Task: estimate the DFT-r2SCAN result for Ru in Fm$\bar{3}$m ((001)[110] shear loading, all other σ$_{ij}$ = 0) (remark: not checked against measurements; in r2SCAN an instability sets in before the peak).
Answer: engineering shear strain at the peak stress 21 %

Q: What does r2SCAN-D4//ωB97X-D3(BJ) give for gaseous Cu(NH2)2 (name: diamidocopper) (remark: not checked against measurements; the double hybrid and the other functionals disagree; this method's vertical and adiabatic electronic energies are in an impossible order, so at least one is poor)?
A: The vertical ionization energy is 8.05 eV.